We ran HSE on Fe on Al's site in wurtzite AlN (P63mc) (charge +1, spin 2, about C3v symmetry, nucleus: Al with 4 N at 1.89 to 1.90 Å, 4.36 Å from the atom with the most spin, mean of 3 alike) (remark: the isotropic part lacks core polarization) and found that its ²⁷Al isotropic hyperfine coupling constant is 0.14 MHz and its ²⁷Al anisotropic hyperfine constant b (A∥ = a + 2b) is 0.26 MHz.
When a pair made of Ga substituting for Al and C substituting for Al (Ga_Al–C_Al) in alpha-alumina (R-3c) (charge +3, spin 1, about C1 symmetry, nucleus: Al with 6 O at 1.83 to 2.00 Å, 3.26 Å from the atom with the most spin) is calculated with DD-PBE0 on HSE06 geometries (remark: the isotropic part lacks core polarization), the ²⁷Al isotropic hyperfine coupling constant is -15.4 MHz and the ²⁷Al anisotropic hyperfine constant b (A∥ = a + 2b) is 0.67 MHz.